chlorine (Cl) (Cmce, #64) by vdW-DF-cx => calculated VBM–CBM gap 1.9 eV
LiScPdNi (F-43m, #216), with the lattice vectors of MgScPdNi by r²SCAN-L => calculated VBM–CBM gap 0.0 eV
AgZn5 (Cmmm, #65) by LDA => speed of sound (shear waves, polycrystal) 1.782 km s⁻¹, Debye temperature from elastic constants 252.7 K
La3Ag2NiGa2Sn (Ima2, #46) by r²SCAN+rVV10 => V/N 23 Å3/atom
Hf2ZrVO8 (P-42m, #111) by mBEEF => formation energy per atom -3.4 eV atom⁻¹
NbPdNi2Si4 (Pm, #6), with the lattice vectors of HfPdNi2Si4 by r2SCAN => reflectance at 589 nm 50.45 %, refractive index n (λ = 589 nm) 3.417, extinction coefficient k at 589 nm 2.842, refractive index n (λ = 193 nm) 1.986, extinction coefficient k at 193 nm 2.539
La2FeCdO6 (R-3, #148) by HSE06 (remark: doubtful: it includes the strain energy of another functional's geometry) => formation energy per atom -2.4 eV atom⁻¹
PtAgIr6 (P4/mmm, #123) by HSE12s => calculated VBM–CBM gap 0.0 eV
ruthenium metal (Ru) (Fm-3m, #225) by r2SCAN => near-Fermi-level density of states (DOS, window half-width ≈ 0.2 eV) 1.035 states/eV per atom, mean magnitude of the group velocity on the Fermi surface 7.098 10⁵ m/s
NiAs-type IrSn (P6_3/mmc, #194), pressure: 3 GPa by LDA => near-Fermi-level density of states (DOS, window half-width ≈ 0.2 eV) 0.381 states/eV per atom, mean magnitude of the group velocity on the Fermi surface 7.970 10⁵ m/s
Ge6Se5Te (C2/m, #12), under uniaxial strain of +0.5% in the [010] direction by PBEsol => V/N 22 Å3/atom
Be8CoIrAl2 (P-4m2, #115) by mBJ => calculated minimum direct energy gap 0.605 eV